DFT results

Formula	System	Theory	Remark	Isotropic ¹¹⁵In HFCC [MHz]	A_min(¹¹⁵In) (hyperfine principal value of smallest magnitude) [MHz]	Intermediate-magnitude principal value of the ¹¹⁵In hyperfine tensor [MHz]	Largest-magnitude eigenvalue of the In-115 hyperfine matrix [MHz]
a-InGaZnO4 obtained at a quenching rate of 270 K ps⁻¹	In atom (neighbours O at 2.06, 2.15, 2.15, 2.15 and 2.23 Å; nearest metal Zn at 3.01 Å; 2.72 Å from the defect) at interstitial H (charge 0; as H on metal; nearest metals Zn at 1.8 Å, In at 2.1 Å, In at 2.7 Å, Ga at 3.2 Å and In at 3.5 Å)	HSE06 on r²SCAN geometries	a learned potential made the glass; the structure isn't a minimum in HSE06; this method's Ga and In couplings were 30 to 70% too small in two measured radicals; the isotropic part lacks core polarization; this form is never the stable one in HSE06	-67.8	-65.8	-67.3	-70.4